Simulation summary

Crystal, Case, Method, Remark, "ΔE_B(O 1s, initial state) with respect to the pristine-film O average [eV]", Initial-state O 1s core-level binding energy shift relative to the same atom in the defect-free structure [eV]
amorphous InGaZnO4 (cooled at 270 K/ps), "O atom (bonded to 4 In; 3.25 Å from the defect) at an O vacancy holding two H (charge +2; as one H on metal and a hydroxyl; the missing O was bonded to 2 In and 2 Zn; nearest metals Zn at 1.7 Å, Zn at 1.9 Å, In at 2.9 Å, In at 3.4 Å and Ga at 3.5 Å)", r²SCAN, "not checked against measurements; a learned potential made the glass; includes a lasting rearrangement of the glass; without the cell's charged background, about 0.2 eV higher per unit of positive charge; with the core hole its sign may differ", -0.46, 0.13